At the r2SCAN molecular dynamics level, the recoil ejection of Hf from the surface of initially bare amorphous HfO2, then modified (added HCl: 2.5 per nm²) (kick along the outward normal to the Hf atom, which has 5 Hf-O and 2 Hf-Cl bonds to the surface and lies 1.56 Å below the highest atom, 1.19 nm² cell at 0 K, one trajectory after a recoil of 19.06 eV, the departing fragment being the kicked atoms with any ligands that hung on them, less any that have broken away) (remark: may be off, as the trajectory didn't conserve energy well; a learned potential made the glass) shows a restoring force on the departing fragment at 131.8 fs of 1.33 eV/Å, a restoring force on the departing fragment at 185.8 fs of -0.91 eV/Å, a restoring force on the departing fragment at 230.8 fs of -1.75 eV/Å, a restoring force on the departing fragment at 263.33 fs of 0.19 eV/Å and a restoring force on the departing fragment at 305.67 fs of 1.10 eV/Å. According to LAK on r2SCAN geometries, a Ga atom (bonded to 5 O; 2.79 Å from the defect) at interstitial H (charge -1; as a hydroxyl; nearest metals Ga at 2.3 Å, Ga at 2.8 Å, Ga at 2.8 Å, Ga at 2.8 Å and Ga at 3.2 Å) in amorphous InGaO_x (In/Ga = 1/5) (remark: such values missed their lab check; a learned potential made the glass; the structure isn't a minimum in HSE06; metals trap two of the electrons, and in HSE06 such forms are almost never as stable as charge +1) has a ⁷¹Ga NMR quadrupolar coupling parameter C_Q of -10.2 MHz. According to PBEsol, the band of the Ru-C stretch of CH bonded to two C and Ru (one mode per cell) at the reacting site after the step RuCp2 → C10H9Ru* + H* (RuCp2 dissociates at a C-H bond of a ring) on p(2×2)-O on Ir(111) at a quarter monolayer in fcc hollows (1.0 nm² supercell) (remark: such values missed their lab check in r2SCAN+rVV10; the product may have lower forms) has a harmonic vibrational wavenumber ν̃ of 437 1/cm. According to r2SCAN+rVV10//rev-vdW-DF2, the dissociation of adsorbed BHF2 into adsorbed BHF and F on Pt(111) (remark: not checked against measurements) has a ΔrE for separately adsorbed species of 1.08 eV. According to PBE0-D3(BJ)/SMD//B3LYP-D4, acid hydrolysis of the Ge–O bond in Ge(OH)3-OSiH3 (a cluster model of SiGe oxide) with aqueous H3O⁺ (6 extra explicit H2O, [etchant] = 1 M, associative pathway) (remark: this method missed its lab check; probably too high, as the hydronium must stay beside the bond) has an overall free-energy barrier ΔG‡ (25 °C, largest climb from the reactants or any earlier minimum) of 48.7 kJ/mol and a log10 of the per-bond transition state theory rate in s⁻¹ at 25 °C in 1 M etchant of 4.3. At the r²SCAN level, Au substituting for Al at the Al core of a 90° Shockley partial in AlSb (aluminum antimonide) [F-43m] (Burgers vector 1/6⟨112⟩, line along ⟨110⟩, glide plane (111), core structure: glide set, with the double-period reconstruction, one defect per 17.5 Å of line) (remark: this method missed its lab check in Si) shows an Eb to the dislocation (Eb > 0 attractive), EF at midgap, q_core = 0, q_bulk = -2 of 1.06 eV, a defect–dislocation interaction energy at defect charge q = 0, with attraction counted as positive of 1.60 eV and a defect–dislocation interaction energy at defect charge q = -2, with attraction counted as positive of -0.13 eV. At the HSE06 on r2SCAN geometries level, an O atom (neighbours Ga at 1.81 Å (which has 4 O), Ga at 1.85 Å (3 O), Zn at 1.99 Å (4 O); 3.6 Å from the defect) at an O vacancy holding one H (charge 0; as H on metal; the missing O was bonded to 2 Ga and 1 Zn; nearest metals Ga at 1.7 Å, Ga at 1.9 Å, Zn at 2.0 Å, Zn at 3.1 Å and Ga at 3.3 Å) in amorphous Ga-Zn oxide (Ga:Zn = 2:1) (remark: a learned potential made the glass; it may ionize in a larger cell; this form is never the stable one in HSE06) shows a spin-up minus spin-down s-electron count in the atomic PAW sphere of 0.012 electrons and a p-projected spin density integrated over the atomic PAW sphere of 0.036 electrons. According to r²SCAN, (Li, Ta)-codoped GaN in the rocksalt structure (4.17% and 4.17% of cation sites, respectively) (cell and ions relaxed to zero stress, single Ga44Li2Ta2N48 SQS cell) (remark: the same calculation in r2SCAN+rVV10 missed its lab check) has a ΔE relative to wurtzite of 791.5 meV per formula unit. According to HSE06 (relaxed in HSE06), interstitial H in amorphous In-Sn-Zn oxide (In:Sn:Zn = 3:1:2) (145-atom sample no. 2, Fermi level at the conduction band minimum, against ½H2) (remark: a learned potential made the glass; not checked against measurements; includes a lasting rearrangement of the glass) has a formation energy at the energetically preferred site for a hydroxyl beside a pair of trapped electrons, net charge -1 of 0.08 eV. According to r²SCAN, interstitial B in alpha-quartz SiO2 [P3221] (net spin 0 μB at charge -1 and 1 μB at charge -2, in a metastable form at charge -2) (remark: from an extrapolated curve; such values missed their lab check) has a ΔE_rel at q = -2, initial geometry q = -1 of 1.24 eV and a SHR in charge state -2, from the geometry of charge state -1 of 33. According to LAK on r2SCAN geometries, an O atom (bonded to 2 In and 1 Ga; 3.70 Å from the defect) at interstitial H (charge -1; as H on metal; nearest metals In at 1.8 Å, In at 1.9 Å, Zn at 2.7 Å, Zn at 3.0 Å and In at 3.2 Å) in In-Ga-Zn oxide (amorphous, 2:1:1 metal atomic ratio) (remark: such values missed their lab check; a learned potential made the glass; usually not the lowest form at this charge) has an electric quadrupole coupling constant C_Q of the O-17 nucleus of 3.34 MHz. At the HSE06 on r2SCAN geometries level, Ga_P at the B core of the 30° Shockley partial dislocation in BP (boron phosphide) [F-43m] (Burgers vector 1/6⟨112⟩, line along ⟨110⟩, glide plane (111), core structure: glide set, with its core atoms paired along the line, one defect per 12.8 Å of line) (remark: the same calculation in r2SCAN missed its lab check in Si) shows an Eb to the dislocation (Eb > 0 attractive), EF at midgap, q_core = 0, q_bulk = -1 of 0.96 eV, a defect–dislocation interaction energy at defect charge q = +1, with attraction counted as positive of 1.42 eV, a defect–dislocation interaction energy at defect charge q = 0, with attraction counted as positive of 1.31 eV and a defect–dislocation interaction energy at defect charge q = -1, with attraction counted as positive of 0.60 eV.